DFT results

When HfZrS4 (P-3m1) is calculated with r2SCAN+D3(BJ), the calculated E_gap is 1.16 eV.
When Cd2Mg6S5Te3 (P3m1) (+1% biaxial strain in the (0001) plane) is calculated with GGA-PBEsol, the calculated E_gap is 0.57 eV.
When La2ScAlO6 (R-3) is calculated with r²SCAN, the calculated E_gap is 4.92 eV.
We ran HSEsol on PdSe2Br6 (P-1) and found that its calculated E_gap is 2.21 eV.
When Zn7Se5Te2 (R3m) is calculated with SCAN+rVV10, the calculated E_gap is 0.86 eV.
When Ta2TiSiC4 (P3m1) (P3m1 order with 10% unlike pairs) is calculated with HSEsol, the calculated E_gap is 0.00 eV.
We ran PBE0-1/3 on Zn2Ga2N2SO (Pm) and found that its calculated E_gap is 2.86 eV.
We ran HSE on Ag4SnTe4 (I-42m) and found that its calculated E_gap is 0.00 eV.
When CaCu3O4 (Cmmm) (uniaxial strain ε = -0.5% along [010]) is calculated with WC, the calculated E_gap is 0.00 eV.
When BeP2 (P21/c) (+1% biaxial strain in the (010) plane, other dimensions held) is calculated with LDA, the calculated E_gap is 1.01 eV.
We ran HSE on ytterbium dichloride (Pnnm) (remark: 4f levels left out) and found that its calculated E_gap is 6.92 eV.
When Ba2Cu4Sn3Bi (P-4m2) (biaxially strained by +2% in the (100) plane) is calculated with HSE, the calculated E_gap is 0.00 eV.
We ran SCAN on TiSn2SSe5 (P3m1) and found that its calculated E_gap is 0.51 eV.
We ran GGA-PBEsol on 3R-LaCuO2 (+1.6% biaxial strain parallel to (10-10), zero out-of-plane strain) and found that its calculated E_gap is 2.46 eV.
When C12H11Cl3CoN6 (P-1) (P = 0.5 GPa) is calculated with HSE06+D3(BJ), the calculated E_gap is 3.73 eV.
We ran evGW@r2SCAN on Be5STe4 (Imm2) and found that its calculated E_gap is 2.77 eV.